{"compound": "monoclinic HfO2", "space_group": "P21/c", "system": "vacancy of O next to a vacancy of O, charge -3, spin 1/2, on the O site with 4 Hf at a mean 2.20 Å and the O site with 4 Hf at a mean 2.20 Å, about Ci symmetry, nucleus: O with 3 Hf at 2.03 to 2.15 Å, 3.58 Å from the atom with the most spin, mean of 2 alike", "method": "r2SCAN on HSE06 geometries", "¹⁷O nuclear quadrupole coupling e²Qq/h [MHz]": -0.68, "∫(ρ↑ − ρ↓) dV over the atom's Voronoi cell [electrons]": 0.013}
{"compound": "alpha-quartz SiO2", "space_group": "P3221", "system": "F interstitial next to the H interstitial, charge -1, spin 1/2, about C1 symmetry, nucleus: O with 2 Si at 1.60 to 1.62 Å, 2.57 Å from the atom with the most spin, the lower in isotropic coupling's size of 2 such", "method": "r2SCAN on HSE06 geometries", "remark": "this charge is never the stable one", "¹⁷O nuclear quadrupole coupling e²Qq/h [MHz]": -5.10, "∫(ρ↑ − ρ↓) dV over the atom's Voronoi cell [electrons]": 0.013}